When sodium on the zinc site next to the zinc vacancy in zinc-blende ZnS (most stable geometry for each charge state) is calculated with DFT-HSE06 (remark: the pair may not be bound; an unsure charge correction; not checked against measurements), the relaxation volume (charge -3, Fermi level at the valence band top) is 6.7 Å³ and the relaxation volume (charge -3, Fermi level at the conduction band bottom) is -23.7 Å³. When interstitial H in a non-crystalline In-Ga-Zn mixed oxide (In:Ga:Zn = 10:1:1 by moles of metal) is calculated with DFT-HSE06 (remark: a learned potential made the glass; not checked against measurements; the RPA puts such levels lower in energy), the standard deviation over sites of the transition level (+1/-1, counting only the hydride at -1) is 0.22 eV. When the band of the Hf-O stretch of O bonded to Hf and Mo (mixed with the antisymmetric Hf-O stretch of O bonded to three Hf and Mo; Mo-O stretch of O bonded to three Hf and Mo; one mode per cell) at the reacting site before the step O-H* + O-MoO2Cl* → (O)2MoO2* + HCl (earlier: MoO2Cl2 binds at O-H and loses Cl as HCl) on hydroxylated monoclinic HfO2(-111), with 2.3 terminal OH and 2.3 bridging OH per nm² (1.3 nm² cell) is calculated with rev-vdW-DF2 (remark: other bonds also changed, which the equation doesn't show), the mean length of the stretching bonds is 2.214 Å. We ran DFT-r2SCAN on a free-standing 0.77 nm diameter [111] nanowire of ScAl in Pm$\bar{3}$m, No. 221 (14-atom Al$_7$Sc$_7$ repeat unit) (remark: partly reconstructed from the ideal cut; magnetic here, unlike the bulk, perhaps spuriously) and found that its largest atomic magnetic moment is 0.51 μB, its lowest atomic magnetic moment (negative if opposed to the largest) is -0.50 μB and its net sum of the atomic magnetic moments (per 14-atom cell) is 0.33 μB. We ran LDA + Kubo-Greenwood on PBEsol geometries on randomly placed F atoms on Ru sites in ruthenium (Ru) in P6$_3$/mmc, No. 194 (3.1 defects per 100 lattice sites, static lattice, directionally averaged) (remark: many defects may have changed form on relaxing) and found that its residual resistivity is 24.6 μΩ cm and its residual resistivity per defect concentration is 7.9 μΩ cm per % of sites. We ran rev-vdW-DF2 on an ordered monolayer of the phosphonic acid C11H26NO3P (R-PO(OH)2 → RPO3H* + ½ H2, R = 11-aminoundecyl) on bare Ni(111) surface (coverage 4.81 molecules nm⁻², 1 per surface cell) (remark: this kind of calculation missed its lab check; such tilts were far too large) and found that its tilt of the tails from the surface normal is 21 degrees. When the reaction of W(OH)Cl4 with H2O to form W(OH)2Cl3 and HCl in the gas phase is calculated with CCSD(T)//ωB97X-D3(BJ) (remark: the same calculation in ωB97M-V missed its lab check on activation energies; strong spin-orbit coupling is left out; its basis overbinds saddles with such heavy atoms, so the barrier is probably too low), the activation enthalpy at 298 K (from separated reactants, doublet path) is -1.1 kJ/mol. We ran DFT-HSE06 on interstitial H near the interface of amorphous Al2O3 on ZnO(11-20) (amorphous Al$_2$O$_3$ layer, 1.8 Å away from interface 1, bonded to 1 oxygen when the charge is +1 and to 1 aluminum when it is -1) (remark: one site in one model; one charge is only metastable; not converged with the cell's size; this method missed its lab check; includes rebonding) and found that its vertical level above valence band of ZnO (charge 0 to +1) is -0.05 eV, its relaxation energy after the vertical transition (charge 0 to +1) is 5.62 eV and its mass-weighted displacement ΔQ between the charge states (+1/0) is 7.6 amu^½ Å. When a lone W adatom on the Ir-alloyed Mo(110) surface, with Ir in 25% of top-layer sites is calculated with transition-state theory on RPBE with r2SCAN+rVV10's prefactor (remark: not checked against measurements; the added element's arrangement is assumed; the prefactor is assumed, and may be tenfold off), the rate per path of exchange with a surface atom (25 °C) is 2.9e-14 s⁻¹, the rate per path of exchange with a surface atom (100 °C) is 4.7e-09 s⁻¹, the rate per path of exchange with a surface atom (250 °C) is 0.0042 s⁻¹ and the rate per path of exchange with a surface atom (400 °C) is 8.3 s⁻¹. When polar Pca2₁ HfO$_2$ with cation-site fractions of 3.12% Mg and 3.12% W (zero pressure, single Hf$_{30}$MgWO$_{64}$ SQS realization, uniform (no nucleation or domain walls) switching through the tetragonal phase) is calculated with DFT-PBEsol (remark: the same calculation in r2SCAN+rVV10 missed its lab check; the tetragonal structure is no minimum here, so the path may pass by others; real films switch at far lower fields), the intrinsic coercive field from the path's steepest slope (forward) is 15.9 MV/cm and the intrinsic coercive field from the path's steepest slope (backward) is 16.2 MV/cm. When Mn on Zn's site in ZnTe in F-43m (in its lowest form at each charge) is calculated with DFT-HSE06 (remark: not checked against measurements), the change in formation energy at a hydrostatic volume change of -1.5% (charge 0) is 31 meV, the change in formation energy at a hydrostatic volume change of +1.5% (charge 0) is -30 meV, the change in formation energy at -2% biaxial strain in the (001) plane (charge 0) is 34 meV, the change in formation energy at +2% biaxial strain in the (001) plane (charge 0) is -40 meV, the change in formation energy at -1% strain under uniaxial stress along [110] (charge 0) is 9 meV and the change in formation energy at +1% strain under uniaxial stress along [110] (charge 0) is -10 meV. We ran LAK on r2SCAN+rVV10 geometries on Br-substituted 2H-MoS$_2$ (P63/mmc, 1% of S replaced, N_Br = 3.7×10²⁰ cm⁻³) (bulk van der Waals crystal, ordered neutral dopants, lattice fixed at undoped-host r2SCAN+rVV10 values, m (Cs) site, without spin-orbit coupling) (remark: not checked against measurements; another form is close in energy, and other methods may prefer it) and found that its energy of the conduction valley at K relative to the band edge (undoped host) is 0.038 eV and its change on doping in the energy of the conduction valley at K relative to the band edge is 0.025 eV. We ran r2SCAN+rVV10 on a free-standing (101) slab of tetragonal (P42/nmc) Hf$_{0.5}$Zr$_{0.5}$O$_2$ with 5 cation layers (orientation given in the axes of a 3.6 × 3.6 × 5.2 Å cell, Hf planes alternating with Zr planes, 4 HF per surface, in-plane cell area 45 Å²) (remark: not checked against measurements; it may have no barrier to the lower form; sensitive to the arrangement of H; only metastable; the k-mesh can miss a band edge) and found that its electron affinity (from the bulk band edge, face with the higher vacuum level) is 2.20 eV and its electron affinity (from the bulk band edge, face with the lower vacuum level) is 1.97 eV. We ran r2SCAN with semicore states on an O atom (bonded to 1 Ga and 3 Zn at 1.84 to 2.17 Å) in amorphous Ga-Zn-O with Ga:Zn = 1:1 (melt-quench model no. 5, without defects) (remark: such values missed their lab check; a learned potential made the glass) and found that its quadrupole coupling C_Q of ¹⁷O is 3.22 MHz. We ran DFT-r2SCAN on a single interstitial Al atom in a-Ta$_{36}$Si$_{14}$N$_{50}$ (initially placed in the largest voids and relaxed, averaged over sites) (remark: not checked against measurements; a learned potential made the glass; the glass settled further at some sites; an estimate, as the glass settled further at some sites) and found that its solution energy (against bulk Al) is -0.39 eV. We ran rev-vdW-DF2 on the band of the Mo-Cl stretch of Cl bonded to Mo (one mode per cell) at the reacting site after the step MoO2Cl2 → MoO2Cl* + Cl* on clean W(110) surface (A$_{cell}$ = 1.1 nm²) (remark: such values missed their lab check in r2SCAN+rVV10; the product may have lower forms) and found that its harmonic wavenumber is 368 cm-1. When an In atom (bonded to 5 O at 2.09 to 2.24 Å) in amorphous In-Ga-Zn oxide (In:Ga:Zn = 2:1:3) (defect-free, quenched sample 7) is calculated with LAK on r2SCAN geometries (remark: such values missed their lab check, which had only other elements; a learned potential made the glass), the quadrupole coupling C_Q of ¹¹⁵In is 283 MHz. We ran harmonic transition-state theory on RPBE//rev-vdW-DF2 on bond cleavage in H$_2$O$_2$* yielding OOH* and H* on the (111) facet of Rh after preadsorption of 1.9 C5H4Et per nm² (lateral cell area: 1.57 nm²) (remark: any barrier to entering the layer is left out; may be too fast, as any rise to the separated fragments isn't counted; a reactant or product has no intact minimum) and found that its log10 of the reaction probability per collision from the gas (300 °C, if the layer doesn't block it) is -5.6. When a surface Zn atom (bonded to 2 O and 2 F, and to O of the adsorbate; 2.6 Å below the adsorbate-free surface's top heavy atom) beside reacted acetylacetone (enol) (split into C5H7O2 (on Zn) and H (on O)) on fluorinated wurtzite ZnO(10-10), with 11.9 F per nm² (coverage 0.75 per nm²) is calculated with r2SCAN+rVV10 (remark: the surface is metastable, as it has a lower form; other products may be lower), the shortest bond length Zn-O is 1.96 Å, the longest bond length Zn-O is 2.02 Å, the shortest bond length Zn-F is 1.98 Å, the longest bond length Zn-F is 2.00 Å and the bond length Zn-O (to the adsorbate) is 2.13 Å. We ran rev-vdW-DF2 on SiHCl2 adsorbed on Si-terminated tetragonal MoSi2(112) precovered with 14.5 F per nm² (1.24 nm² cell) (remark: this method missed its lab check on clean surfaces; the surface itself rearranges; the layer rearranges into a higher form than its reference, and a lower one may exist; an adsorbed state may be short-lived; the layer has a lower arrangement that the search missed; may include a further rebuilding of the surface) and found that its formation energy (against HCl(g), SiH4(g) and H2(g)) is -1.37 eV and its change in adsorption energy from the clean surface (positive if weaker) is 1.24 eV. When an intermediate of the gas-phase protolysis Ru(Me-amd)2(CO)2 + HI → Ru(Me-amd)I(CO)2 + HMe-amd (singlet, whose only reacting bonds are the old Ru-N and the new H-N; HMe-amd: N,N'-dimethylacetamidine, Me-amd: N,N'-dimethylacetamidinate) is calculated with ωB97X-D3(BJ), the Ru-N distance (bond that the reaction breaks) is 2.13 Å, the Ru-N Mayer bond order (bond that the reaction breaks) is 0.84, the H-I distance (bond that the reaction breaks) is 2.31 Å, the H-I Mayer bond order (bond that the reaction breaks) is 0.37, the Ru-I distance (bond that the reaction forms) is 4.91 Å and the Ru-I Mayer bond order (bond that the reaction forms) is 0.03. We ran TASK on interstitial-type N defect near the boundary of non-crystalline HfO$_2$ on non-crystalline In$_3$GaZn$_2$O$_8$ (0.6 Å into the amorphous In3GaZn2O8 from interface 2, bonded to 2 O at charge +3, bonded to 2 Hf + 1 In + 1 O at charge -1) (remark: one site in one model; the glass itself may hold the carrier; includes a wider rearrangement of the stack; the same calculation in HSE06 missed its lab check) and found that its transition level above valence band of amorphous In3GaZn2O8 (0/-1) is 1.82 eV. When La on Zr's site next to La on Zr's site in ZrSiO4 in I41/amd (charge +2, spin 2, about C2 symmetry, nucleus: O with 1 Si at 1.67 Å and 2 Zr at 2.24 to 2.32 Å, 5.67 Å from the atom with the most spin, mean of 2 alike) is calculated with DD-PBE0 on HSE06 geometries (remark: the defect's images may have set the spin's place), the isotropic ¹⁷O hyperfine coupling a is -14.7 MHz, the axial ¹⁷O hyperfine coupling b (A∥ = a + 2b) is -16.8 MHz, the quadrupole coupling eQVzz/h of ¹⁷O is -5.37 MHz and the net spin on the atom (in its Voronoi cell) is 0.408 electrons. When adsorbed CH$_3$ on the Al-terminated γ-phase TiAl(110) slab with a preadsorbed F coverage of 17.5 nm⁻² (lateral cell area: 1.37 nm²) is calculated with rev-vdW-DF2 (remark: the surface itself rearranges; the layer rearranges into a lower form than its reference; the layer has a lower arrangement that the search missed; the search may have missed a lower arrangement of the layer; may include a further rebuilding of the surface), the shortest bond from adsorbate C to surface Al is 1.94 Å and the C-H bond length within the adsorbate is 1.10 Å.